monoclinic silver zinc gold oxide AgZn₃AuO₅ (Cm, #8), temperature: 300 / r2SCAN / lattice thermal conductivity in its best direction at 300 K by the Boltzmann equation in r2SCAN: 24.25 W/(m K) / mean lattice thermal conductivity with one isotope of each element at 300 K by the Boltzmann equation in r2SCAN: 14.93 W/(m K) / share of the heat-carrying phonons' scattering that is by four-phonon collisions at 300 K by the Boltzmann equation in r2SCAN: 15.0 % / free path beyond which half of the heat is carried at 300 K by the Boltzmann equation in r2SCAN: 30.5 nm / lattice thermal conductivity along a at 300 K by the Boltzmann equation in r2SCAN: 10.79 W/(m K) / lattice thermal conductivity along b at 300 K by the Boltzmann equation in r2SCAN: 24.25 W/(m K)